DFT results

ZnB2C8N8 (space group P-3m1)
functional: r2SCAN+D3(BJ)
volume per atom: 14.9 A^3/atom